tetragonal Cu₂CdTiS₄ (100) [I-42m], 13.6 Å film
functional: DFT-PBEsol
surface formation energy: 0.8 J m-2

tetragonal TaRe₂ [I4/mmm]
functional: DFT-PBEsol
a: 3.150 Å
unit-cell parameter c: 9.398 Å
density: 19.70 g/cc
mean nearest-neighbour (NN) spacing: 2.718 Å
separation of the closest pair of atoms: 2.718 Å

tetragonal ReNCl₄ [I4], neutral vacancy on the Re sublattice, 24-atom cell, from the pure elements
functional: rev-vdW-DF2
energy of formation: 5.3 eV

Ti6VW3Si6 [P312]
functional: DFT-PBE
ΔE_mix vs. P63/mcm Ti₃V₂Si₃ and P63/mcm Ti₃W₂Si₃: -6.995 meV/atom

1T-PtS₂ [P-3m1], sheet, 3 layers
functional: DFT (LDA)
ionisation energy: 5.7 eV

Ca2CuO3, (001) film, about 12 Å thick, with Mg for the outermost Ca
functional: DFT-PBEsol
mean nearest-neighbour (NN) spacing: 2.017 Å
thickness between the outermost atoms: 9.809 Å
nearest-neighbor distance between a substituted site and the rest of the film: 2.205 Å

Fe3Co2Ni [P-3m1], (11-20) surface, 8.0 Å film
functional: r²SCAN+rVV10
average DOS within approximately ±0.2 eV of the Fermi level: 0.570 states/eV per atom
DOS spin polarization near EF: -49.89 %
largest local spin magnetic moment μ_spin: 3.210 μB

FeSi-type RuSi [P213], (001) surface, 9.4 Å film
functional: SCAN
work function: 4.6 eV

InGaTe5 [I-4]
functional: vdW-DF-C09
bulk modulus B: 27 GPa

tetragonal Ga₂AlPAs₂ [I-4m2]
functional: DFT-PBEsol
effective mass of electrons: 0.08 m_e

monoclinic Ga₄Al₂As₅N [Pm]
functional: PET-OMat-S (machine-learned potential)
E_form: -0.3 eV/atom

orthorhombic IrCo₃ [Cmmm], Co-site Zn (next to 8 Co and 4 Ir), 4.17% Zn
functional: DFT-PBEsol
average DOS within approximately ±0.4 eV of the Fermi level: 1.303 states/eV per atom
DOS spin polarization near EF: -31.14 %
net μ_spin per cell: 37.23 μB
largest local spin magnetic moment μ_spin: 1.786 μB

monoclinic ordered NiP₀.₅As₀.₅ (010) [C2/m], 7.0 Å film
functional: RPBE
average DOS within approximately ±0.2 eV of the Fermi level: 0.470 states/eV per atom

tetragonal KGaF₄ (100) [I-4m2], 14.9 Å film
functional: LAK
remark: doubtful: it includes the strain energy of another functional's geometry
surface formation energy: 0.1 J m-2

NiO₂, neutral vacancy on the O sublattice in a sheet, under -1.5% of biaxial strain in its plane, 36-atom cell
functional: DFT-PBEsol
thickness between the outermost atoms: 1.936 Å
mean radial shift ⟨Δr⟩ of the defect's first neighbours (negative if inward): -0.009 Å
displacement d_max of the most displaced host atom: 0.056 Å

Na3LiCl4 [P-43m]
functional: DFT-PBE
low-frequency dielectric constant: 4